Compound & Functional & Remark & Total thermal conductivity κ$_{tot}$ at T = 300 K [W m-1 K-1] & 300 K electronic heat conductivity λ$_{e}$ [W m-1 K-1] & κ$_{L}$(300 K) [W m-1 K-1] \\
\hline
amorphous WMoTa (atomic ratio W:Mo:Ta = 59:33:8) & r2SCAN & a learned potential made the glass; some cells are partly ordered; this method failed its lab check & 6.46 & 5.86 & 0.60 \\
amorphous CuTi (atomic ratio Cu:Ti = 74:26) & r2SCAN & a learned potential made the glass; some cells are partly ordered; this method failed its lab check & 5.27 & 4.47 & 0.80 \\
amorphous WMg (atomic ratio W:Mg = 71:29) & r2SCAN & a learned potential made the glass; the alloy has partly unmixed; some cells are partly ordered; this method failed its lab check & 4.85 & 4.40 & 0.44 \\
amorphous Mo51W49 & r2SCAN & a learned potential made the glass; some cells are partly ordered; this method failed its lab check & 7.02 & 6.38 & 0.64 \\
amorphous W$_{4}$Ni$_{3}$BP$_{2}$ & r2SCAN & a learned potential made the glass; this method failed its lab check & 4.24 & 3.77 & 0.47 \\
amorphous ZrCu & r2SCAN & a learned potential made the glass; this method failed its lab check & 4.93 & 4.30 & 0.64 \\
amorphous WLa (atomic ratio W:La = 76:24) & r2SCAN & a learned potential made the glass; the alloy has partly unmixed; this method failed its lab check & 5.22 & 4.83 & 0.39 \\
amorphous NiAlBN (atomic ratio Ni:Al:B:N = 55:14:11:20) & r2SCAN & a learned potential made the glass; this method failed its lab check & 4.03 & 3.33 & 0.70 \\
amorphous W$_{7}$Si$_{2}$P & r2SCAN & a learned potential made the glass; this method failed its lab check & 4.71 & 4.21 & 0.49 \\
amorphous NiHfAl (atomic ratio Ni:Hf:Al = 52:35:13) & r2SCAN & a learned potential made the glass; some cells are partly ordered; this method failed its lab check & 4.63 & 4.19 & 0.44 \\
amorphous TaNi (atomic ratio Ta:Ni = 73:27) & r2SCAN & a learned potential made the glass; some cells are partly ordered; this method failed its lab check & 5.54 & 5.00 & 0.54 \\
amorphous CuZrAl (atomic ratio Cu:Zr:Al = 46:46:8) & r2SCAN & a learned potential made the glass; this method failed its lab check & 4.89 & 4.29 & 0.59 \\
amorphous TaN (atomic ratio Ta:N = 71:29) & r2SCAN & a learned potential made the glass; some cells are partly ordered; this method failed its lab check & 3.99 & 3.47 & 0.51 \\
amorphous W73Ni27 & r2SCAN & a learned potential made the glass; some cells are partly ordered; this method failed its lab check & 5.97 & 5.39 & 0.57 \\
amorphous Ta$_{2}$W$_{2}$Si & r2SCAN & a learned potential made the glass; this method failed its lab check & 4.54 & 4.04 & 0.50 \\
amorphous TiZr & r2SCAN & a learned potential made the glass; this method failed its lab check & 5.20 & 4.54 & 0.66 \\
amorphous N42W41Si17 & r2SCAN & a learned potential made the glass; this method failed its lab check & 1.86 & 1.42 & 0.43 \\
amorphous TiZrN (atomic ratio Ti:Zr:N = 42:22:36) & r2SCAN & a learned potential made the glass; this method failed its lab check & 3.57 & 2.93 & 0.64 \\
amorphous NiAlNbW (atomic ratio Ni:Al:Nb:W = 59:22:12:7) & r2SCAN & a learned potential made the glass; some cells are partly ordered; this method failed its lab check & 5.31 & 4.61 & 0.70 \\
amorphous Ni56Ir28P16 & r2SCAN & a learned potential made the glass; this method failed its lab check & 6.81 & 6.27 & 0.55 \\
amorphous NiWTaB (atomic ratio Ni:W:Ta:B = 50:24:14:12) & r2SCAN & a learned potential made the glass; this method failed its lab check & 5.26 & 4.71 & 0.55 \\
amorphous WNiNbMo (atomic ratio W:Ni:Nb:Mo = 62:14:13:11) & r2SCAN & a learned potential made the glass; some cells are partly ordered; this method failed its lab check & 6.25 & 5.67 & 0.58 \\
amorphous TiWB (atomic ratio Ti:W:B = 63:23:14) & r2SCAN & a learned potential made the glass; some cells are partly ordered; this method failed its lab check & 4.75 & 4.14 & 0.61 \\
amorphous Mo62B28Si10 & r2SCAN & a learned potential made the glass; this method failed its lab check & 5.42 & 4.75 & 0.67 \\
amorphous MoAlB (atomic ratio Mo:Al:B = 46:20:34) & r2SCAN & a learned potential made the glass; this method failed its lab check & 4.15 & 3.52 & 0.63 \\
amorphous ZrTiSi (atomic ratio Zr:Ti:Si = 50:19:31) & r2SCAN & a learned potential made the glass; this method failed its lab check & 4.10 & 3.56 & 0.53 \\
amorphous WZnAl (atomic ratio W:Zn:Al = 49:29:22) & r2SCAN & a learned potential made the glass; some cells are partly ordered; this method failed its lab check & 4.16 & 3.67 & 0.48 \\
amorphous ZrTiB (atomic ratio Zr:Ti:B = 77:16:7) & r2SCAN & a learned potential made the glass; some cells are partly ordered; this method failed its lab check & 5.27 & 4.69 & 0.59 \\